Calculated properties

crystal & space group & case & method & remark & maximum site-projected spin moment [μB] & measured \\
\hline
CoMgF4 & Cmmm, orthorhombic & (010) surface plane, 13.2 Å thick layer & PBEsol+U & - & 2.730 & - \\
Zr2CoNaF11 & C2/m, monoclinic & - & r2SCAN & - & 2.773 & - \\
CrTiO4 & Pmn21, orthorhombic & (100) surface plane, 8.7 Å thick layer & r2SCAN & - & 2.131 & - \\
ordered In0.5Al0.5P & P-4m2, tetragonal & neutral vacant In site, supercell size: 32 atoms & mBJ & - & 0.123 & - \\
MnFeNi2 & P4mm & (110) surface, 3.5 Å film & PBE & doubtful & 3.741 & - \\
Al2SeS & - & Sb substituting for Se in a sheet, 1 in 9 & PBE & - & 0.223 & - \\
CrTaO4 & Cmmm & under -3% of biaxial strain in the (001) plane ({001} on the underlying tetragonal axes) & PBE & - & 2.770 & - \\
FeOF & Pmn21, orthorhombic & - & PW91 & - & 3.477 & FeOF (tetragonal, P42/mnm): ordered moment = 4.8 μB (for Fe, neutron diffraction) \\
CrN & I4/mmm, tetragonal & - & PBEsol & - & 2.134 & CrN (NaCl type): ordered moment = 2.4 μB (for Cr, low temperature, neutron diffraction) \\
Fe2CoPd & P4/mmm & (110) surface, 7.8 Å film & PBE & doubtful: differences from other cells or methods may come from unequal k-meshes, smearings or other settings & 3.025 & - \\
MnP2SnSe6 & - & 2D form & HSE06 & - & 4.362 & - \\
Ni2PdAu & Pmm2 & - & revPBE & - & 0.739 & - \\
SrI2 & Pnma, orthorhombic & Te dopant on an I site (3-fold site), sublattice concentration 1/16 & PBE & doubtful & 0.332 & - \\
CoCu2O3 & Pmmn, orthorhombic & (100) surface plane, 3.8 Å thick layer & PBE & not the ground state & 1.845 & - \\
Al4CuMgO8 & F-43m, cubic & neutral vacant O site (next to 3 Al and 1 Cu), supercell size: 28 atoms & PBEsol & - & 0.000 & - \\
antiperovskite GaMn3C & - & - & AM05 & - & 1.417 & ordered moment = 1.8 μB (cubic, for Mn, 4.2 K) \\